Calculated properties

## Zr3PtNi2Zn3 (space group P31m)
r2SCAN meta-GGA results
a-axis length: 6.957 Å
c: 3.459 Å

## InNZr₂ (space group Cmcm), (001) slab, 9.2 Å thick film
r2SCAN+SOC results
theoretical band gap: 0.0 eV

## O₄SrW (space group C2/c), Hf at the Sr position, 1 in every 4 substituted
TPSSh results
theoretical largest spacing between adjacent energy levels near the Fermi level: 3.432 eV
theoretical highest occupied to lowest unoccupied eigenvalue gap: 0.404 eV

## MnPt3O8 (space group R-3m), sheet, 2 layers
DFT-LDA results
remark: not the ground state
max. atomic spin moment m_s: 2.529 μB

## CS₄Se₃Y₈ (space group R3̄m), neutral interstitial Y, relative to the pure elements, supercell of 32 atoms
DFT-LDA results
remark: doubtful: it includes the strain energy of another functional's geometry
defect formation enthalpy ΔH_f: 3.4 eV

## L12 Cu₃Pd, Ge at the Pd position, 1 in every 8 substituted
HSE06 hybrid DFT results
ΔE_sub: 0.3 eV

## Fr2HgF2Cl2 (space group I4/mmm)
r2SCAN+rVV10+SOC results
effective mass of electrons: 0.52 m₀

## beta-cristobalite-type GeO₂ (space group I4̄2d), (110) slab, 5.4 Å thick film
r2SCAN meta-GGA results
E_vac − E_CBM: 5.4 eV

## O₂Si (space group Cmc2₁)
HSE06 hybrid DFT results
a-axis length: 8.618 Å
unit-cell parameter b: 10.31 Å
c: 8.857 Å

## Al₂Cu₄ScTi (space group I4₁/amd), (110) slab, 6.4 Å thick film
r2SCAN meta-GGA results
surface formation energy: 1.8 J/m²

## Br₄InK₃ (space group I4/mmm)
MACE-MPA-0 (machine-learned potential) results
V/N: 38 Å³ per atom

## cubic CrN, F at the N position, 1 in every 16 substituted
OFR2 results
remark: not the ground state
near-Fermi-level density of states (DOS, window half-width ≈ 0.4 eV): 0.603 states/eV per atom
spin polarisation in the vicinity of the Fermi level: 44.78 %
total spin magnetic moment of the cell: 35.52 μB
max. atomic spin moment m_s: 2.609 μB